{"formula": "SrPdCuSb₂", "sg": "P4/nmm, no. 129", "xc": "r2SCAN meta-GGA", "Fermi-level density of states g(E_F) in the presence of SOC [per eV per atom]": 0.39}
{"formula": "Sr₂Sb₂S₅", "sg": "Ima2, no. 46", "xc": "r2SCAN+rVV10", "theoretical direct gap E_g^dir [eV]": 0.96, "theoretical band gap including spin-orbit coupling [eV]": 0.83}
{"formula": "BaTe₃S₆", "sg": "Cmc2₁, no. 36", "xc": "r2SCAN+rVV10", "occupied S 3p band center relative to the valence band maximum [eV]": -3.05}
{"formula": "UO₂I", "sg": "Cmcm, no. 63", "xc": "r2SCAN+rVV10", "first-neighbor distance r(U–O) [Å]": 2.06, "first-neighbor distance r(U–I) [Å]": 3.17}
{"formula": "CoPd2Ag", "sg": "R-3m", "xc": "r2SCAN meta-GGA", "first-neighbor distance r(Co–Pd) [Å]": 2.60, "Ag–Ag nearest-neighbor distance [Å]": 2.76}
{"formula": "La₅Ni₂As", "sg": "I4/mcm, no. 140", "xc": "r2SCAN meta-GGA", "average La Bader charge [e]": 0.98, "average Ni Bader charge [e]": -1.53, "average As Bader charge [e]": -1.81}
{"formula": "Ag2PO4", "sg": "P21/m", "xc": "r2SCAN meta-GGA", "first-neighbor distance r(P–O) [Å]": 1.51, "first-neighbor distance r(Ag–O) [Å]": 2.11}
{"formula": "SiO₂", "sg": "Cmcm, no. 63", "xc": "r2SCAN meta-GGA", "formation energy relative to the convex hull [meV/atom]": 21, "E_coh per atom [eV/atom]": 6.45, "density [g/cm^3]": 1.79, "expt.": "SiO2 (phase not stated): density = 2.65 g/cm³ (crystalline); SiO2 (α-quartz, P3121): cohesive energy = 6.41 eV per atom"}
{"formula": "Y₄N₃", "sg": "Pm-3m, no. 221", "xc": "r2SCAN meta-GGA", "ε_1 at 633 nm": 1.6, "imaginary part of the relative permittivity at 633 nm": 7.4}
{"formula": "Sr3Tl5", "sg": "Cmcm", "xc": "r2SCAN meta-GGA", "Fermi-level density of states g(E_F) in the presence of SOC [per eV per atom]": 0.50}
{"formula": "Zr7PS12", "sg": "R-3", "xc": "r2SCAN meta-GGA", "orbital-resolved DOS at E_F for Zr 4d (eV⁻¹ per Zr atom)": 0.58, "orbital-resolved DOS at E_F for P 3p (eV⁻¹ per P atom)": 0.054, "orbital-resolved DOS at E_F for S 3p (eV⁻¹ per S atom)": 0.094}
{"formula": "MgZn3Sb3", "sg": "R-3", "xc": "r2SCAN meta-GGA", "absolute value of the nuclear quadrupole coupling constant of zinc [MHz]": 4.39, "max. NQR freq. (Zn) [MHz]": 1.23, "electric field gradient V_zz at Sb [×10²¹ V/m²]": 4.73, "asymmetry parameter of the electric field gradient at Sb": 0.81, "absolute value of the nuclear quadrupole coupling constant of antimony [MHz]": 62.1, "max. NQR freq. (Sb) [MHz]": 17.0}
{"formula": "C₈H₁₂CaN₂O₈", "sg": "P2₁/c, no. 14", "xc": "r2SCAN+rVV10", "mean atomic volume [Å³ per atom]": 8.7}
{"formula": "MgTiPt2Sb2", "sg": "I-42d", "xc": "r2SCAN meta-GGA", "mean atoms-in-molecules (AIM) basin volume for Mg [Å^3]": 6.0, "mean atoms-in-molecules (AIM) basin volume for Ti [Å^3]": 10.9, "mean atoms-in-molecules (AIM) basin volume for Pt [Å^3]": 27.0, "mean atoms-in-molecules (AIM) basin volume for Sb [Å^3]": 25.4}
{"formula": "C₁₄H₃₂B₂CoO₁₈", "sg": "P-1, no. 2", "xc": "r2SCAN+rVV10", "m_e* at 2° from c [m₀]": 10}
{"formula": "BaLaZnRuO6", "sg": "P1", "xc": "r2SCAN meta-GGA", "E_form [eV/atom]": -2.36}
{"formula": "Cu5Al3", "sg": "Cmmm", "xc": "r2SCAN meta-GGA", "mean atomic volume [Å³ per atom]": 12.5}
{"formula": "ordered Sr₀.₅Ca₀.₅LaIn₂", "sg": "R-3m, no. 166", "xc": "r2SCAN meta-GGA", "incompressibility [GPa]": 43}
{"formula": "SrPtAuSn₂", "sg": "P4/nmm, no. 129", "xc": "r2SCAN meta-GGA", "unscreened Drude plasma energy [eV]": 5.04, "lowest unscreened intraband plasma energy over electric-field directions [eV]": 4.17, "ħω of the lowest plasmon [eV]": 11.62, "localised surface plasmon Q factor (−ε_1/ε_2) for 633 nm light": 0.49, "solar absorptance of an opaque sample [%]": 37, "visible light transmittance of a 10 nm film [%]": 30}
{"formula": "VRh₅Ir₆", "sg": "Immm, no. 71", "xc": "r2SCAN meta-GGA", "volume-normalized absorption cross section of a small nanosphere in water (400–700 nm) [μm²/μm³]": 6.6, "volume-normalized absorption cross section of a small nanosphere in water (700–1350 nm) [μm²/μm³]": 1.8}
{"formula": "HfTaV₄", "sg": "F-43m, no. 216", "xc": "r2SCAN meta-GGA", "average Hf Bader charge [e]": 1.11, "average Ta Bader charge [e]": -0.13, "average V Bader charge [e]": -0.24}
{"formula": "Y₅Sc₄", "sg": "P6₃/mcm, no. 193", "xc": "r2SCAN meta-GGA", "DOS(E_F) [per eV per atom]": 1.02}
{"formula": "MoFeSb", "sg": "F-43m", "xc": "r2SCAN meta-GGA", "average Mo Bader charge [e]": 0.56, "average Fe Bader charge [e]": -0.40, "average Sb Bader charge [e]": -0.16}
{"formula": "CsCo₂Se₃", "sg": "Cmcm, no. 63", "xc": "r2SCAN meta-GGA", "mean local plus induced spin moment per Co atom [μ_B]": 2.8}
{"formula": "Li4GeTcO6", "sg": "C2", "xc": "r2SCAN meta-GGA", "electric field gradient V_zz at Ge [×10²¹ V/m²]": -0.71, "asymmetry parameter of the electric field gradient at Ge": 0.94, "absolute value of the nuclear quadrupole coupling constant of germanium [MHz]": 3.36, "max. NQR freq. (Ge) [MHz]": 0.517, "electric field gradient V_zz at Tc [×10²¹ V/m²]": 3.25, "asymmetry parameter of the electric field gradient at Tc": 0.07}
{"formula": "K₃PmDy₂S₆", "sg": "C2/m, no. 12", "xc": "r2SCAN+rVV10", "electron effective mass m_n* (density of states) [m₀]": 1.4, "effective DOS N_c (T = 300 K) [per cm³]": 4.1e+19, "energy difference between the first and second conduction bands [eV]": 0.47, "effective mass of a hole (m*_h) [m₀]": 0.90, "hole density-of-states effective mass [m₀]": 1.7, "effective DOS N_v (T = 300 K) [per cm³]": 5.3e+19}
{"formula": "ordered CaCu₂In₀.₅Ga₁.₅", "sg": "P-4m2, no. 115", "xc": "r2SCAN meta-GGA", "ε_1 at 633 nm": -13, "imaginary part of the relative permittivity at 633 nm": 16}
{"formula": "Y₅AgTe₄", "sg": "I4/m, no. 87", "xc": "r2SCAN+rVV10", "first-neighbor distance r(Ag–Y) [Å]": 2.89, "first-neighbor distance r(Y–Te) [Å]": 3.07}
{"formula": "Ca₅MgZn", "sg": "P4/mmm, no. 123", "xc": "r2SCAN meta-GGA", "ω_p [eV]": 2.79, "RMS Fermi velocity [×10⁵ m/s]": 4.04, "ρλ [×10⁻¹⁶ Ω m²]": 28.2, "plasma frequency along the direction where it is lowest [eV]": 2.14, "maximum plasma frequency [eV]": 3.06, "product of resistivity and electron mean free path along the most favourable axis [×10⁻¹⁶ Ω m²]": 24.8}
{"formula": "Dy(NO₃)₃", "sg": "P2₁/c, no. 14", "xc": "r2SCAN+rVV10 shifted to the HSE06 gap", "remark": "4f levels left out", "direct-transition absorption onset at α = 1 × 10⁴ cm⁻¹ [eV]": 5.54, "theoretical offset of the absorption onset above the band gap [eV]": 0.19, "direct-transition absorption onset at α = 10 × 10⁴ cm⁻¹ [eV]": 5.95, "direct absorption coefficient at 589 nm [per μm]": 0.00, "ideal solar conversion efficiency of a 0.5 micron thick PV cell without phonon-assisted absorption [%]": 0.0}
{"formula": "La2MoCrC3", "sg": "Cm", "xc": "r2SCAN meta-GGA", "E_form [eV/atom]": -0.20}
{"formula": "Sc₂MgN", "sg": "Cmcm, no. 63", "xc": "r2SCAN meta-GGA", "3d orbital population per Sc atom (occupied states)": 1.8, "band center ε_3d − E_F of occupied Sc states [eV]": -2.04, "2p orbital population per N atom (occupied states)": 4.2, "band center ε_2p − E_F of occupied N states [eV]": -4.15}